DFT results

We ran DFT (r2SCAN) on tetragonal YInGa2 in P4/mmm, No. 123 and found that its gallium 4s occupation number per atom is 1.2, its centroid of the occupied Ga 4s PDOS (EF = 0) is -5.98 eV, its gallium 4p occupation number per atom is 2.0 and its centroid of the occupied Ga 4p PDOS (EF = 0) is -3.01 eV.